DFT results

* WTaC₂ (P6̄m2): r2SCAN meta-GGA first-step mass gain due to Ni uptake 7.5 %
* NiAl in contact with InAs(100): r2SCAN meta-GGA interface energy 1.19 J/m²
* GaAs0.5P0.5/ZnSe on Ge(110): HSE06+SOC (remark: this method failed a lab check: barrier for electrons) conduction band offset (ZnSe relative to GaAs₀.₅P₀.₅) -0.0970 eV
* tetragonal BiOCl(001)/monoclinic As₂Te₃(100) interface: r2SCAN+rVV10 work of separation per unit area 0.223 J/m², d_min (film–substrate) 3.44 Å, interfacial dipole 0.276 eV
* Fm-3m Pt(100) on Pnma CaTiO3(010): r2SCAN+rVV10 (remark: this method failed a lab check: work of separation) work of separation per unit area 1.70 J/m²
* monoclinic MoO₂(010)/TiO₂(100) [P4₂/mnm] interface: r2SCAN+rVV10 with HSE06 band edges (remark: this method failed a lab check: a barrier's change between two metals on one substrate) E_c − E_F at the interface 0.649 eV, E_F − E_v at the interface 2.73 eV
* Pd₃Ti/ZrO₂ interface: r2SCAN meta-GGA (remark: a learned potential made the glass; this method failed a lab check: effective work function on HfO₂) effective work function of the metal on the dielectric 4.23 eV
* Sb₂Te₂Se/MoSi₂N₄ bilayer: r2SCAN+rVV10 adhesion energy 16.2 meV/Å², interlayer spacing 3.54 Å, interfacial dipole 0.127 eV